Computed values

TiMoSi4(100) surface [C2/m], 13.5 Å film / r²SCAN-L (remark: doubtful: it includes the strain energy of another functional's geometry) / specific surface energy 1.2 J/m^2
Ba2SnBi2(001) surface [Immm], 10.2 Å film / HISS (remark: doubtful: it includes the strain energy of another functional's geometry) / specific surface energy 0.7 J/m^2